Computed values

* cubic BAs in F-43m, P-for-B substitution (PB), 1 × 10²⁰ cm⁻³ defects in the +1 charge state, 1 unpaired electron each, excluding scattering by free carriers: PBEsol (partly with r2SCAN force constants) + T-matrix and Boltzmann transport (remark: the same calculation in r2SCAN missed its lab check on dopants that give free carriers; leaves out scattering by the defect's spin or reorientation; rough, as its electronic state depends on the k-points) mean phonon-defect scattering rate at 1.5 THz (force-constant perturbation only) 2.0 ns⁻¹, mean phonon-defect scattering rate at 2 THz (force-constant perturbation only) 11 ns⁻¹, mean phonon-defect scattering rate at 3 THz (force-constant perturbation only) 290 ns⁻¹, mean phonon-defect scattering rate at 4 THz (force-constant perturbation only) 73 ns⁻¹, mean phonon-defect scattering rate at 6 THz (force-constant perturbation only) 48 ns⁻¹, mean phonon-defect scattering rate at 8 THz (force-constant perturbation only) 41 ns⁻¹